Calculated properties

1. MgPbF$_4$ in P4/mmm: DFT-PBEsol directional harmonic mean hole mass ⟨1/m$_h$*⟩⁻¹ 1.887 m_e
2. TiPtSi in I$\bar{4}$m2, neutral Pt$_{\mathrm{Ti}}$, biaxial ε$_∥$ = -0.8%, (001) plane in the ordered lattice's basis, cell size 24 atoms, μ$_i$ at pure-element values: DFT-PBE defect formation energy 3.98 eV